First-principles data

Calculations on Ni7Ge2Si [I4/mmm] with DFT-r2SCAN yield a volume per atom of 12 Å³ per atom.
Calculations on the Ti-V-Zn compound Ti₃VZn₂ [P4/mmm] with DFT-r2SCAN yield a volume per atom of 16 Å³ per atom.